Computed values

At the PBE level, α-aluminum orthoarsenate (+0.8% uniaxial strain along [0001]) shows a lattice parameter a of 5.129 angstrom, a unit-cell edge length c of 11.58 angstrom, a density ρ of 3.133 g cm⁻³, an avg. NN distance rNN of 1.725 angstrom, a shortest bond length from As to its first coordination sphere of 1.714 angstrom and a largest As–ligand distance in the first coordination shell of 1.718 angstrom. As measured, unstrained AlAsO4 (alarsite, P3121) has a density of 3.32 g/cm³. As measured, unstrained AlAsO4 (quartz type (C8), P3121) has a = 5.04 Å.
At the PBEsol level, fluorite-type magnesium difluoride (at 8 GPa) shows a lattice parameter a of 4.825 angstrom, a density ρ of 3.683 g cm⁻³, an avg. NN distance rNN of 2.089 angstrom, a shortest bond length from Mg to its first coordination sphere of 2.089 angstrom, a largest Mg–ligand distance in the first coordination shell of 2.089 angstrom and a volume change of -5.873 %. Measurements on MgF2 (sellaite, P42/mnm) at ambient pressure find a density of 3.18 g/cm³.
At the PBEsol level, SnCdCu2O4 (No. 164) (-0.75% biaxial strain in the (0001) plane) shows a lattice parameter a of 3.386 angstrom, a unit-cell edge length c of 11.55 angstrom, a density ρ of 6.112 g cm⁻³, an avg. NN distance rNN of 1.899 angstrom, a shortest bond length from O to its first coordination sphere of 1.753 angstrom and a largest O–ligand distance in the first coordination shell of 1.855 angstrom.
At the PBE level, yttrium sesquioxide (No. 167) (+1.5% biaxial strain in the (0001) plane) shows a lattice parameter a of 5.891 angstrom, a unit-cell edge length c of 14.97 angstrom, a density ρ of 5.001 g cm⁻³, an avg. NN distance rNN of 2.265 angstrom, a shortest bond length from O to its first coordination sphere of 2.265 angstrom and a largest O–ligand distance in the first coordination shell of 2.373 angstrom. As measured, unstrained Y2O3 (cubic, Ia-3) has a density of 5.03 g/cm³ (theoretical density).